Simulation summary

HSE06@PBE gives Lu2Si3O9 [P6_3/mcm, hexagonal] a calculated min. direct gap of 6.528 eV.

PBEsol predicts that NbSiC2 [P6_3mc, hexagonal] has a cell volume per atom of 12.2 Å³ per atom.

LDA predicts that Sb2Se2Te [R-3m, rhombohedral] (+3% biaxial (0001) strain at constant perpendicular cell length) has a strain energy of 16.45 meV per atom and an average of the two in-plane principal stresses (tension taken as positive) of 3.242 GPa.

PBE+D3 gives Sn2S3Se [Cm] (+0.75% biaxial strain in the (100) plane) a cell volume per atom of 24.4 Å³ per atom.